{"formula": "lanthanum osmium germanide (LaOsGe3)", "sg": "I4mm", "xc": "r2SCAN", "(ρλ)_c [10⁻¹⁶ Ω m²]": 13.36}
{"formula": "CdGa4Sb4Te", "sg": "R3m", "xc": "r2SCAN", "ρ [g/cm³]": 5.568, "avg. NN distance rNN [Å]": 2.673, "a [Å]": 4.376, "lattice parameter c [Å]": 54.28, "average Te-site bond length (4 nearest neighbors) [Å]": 2.775}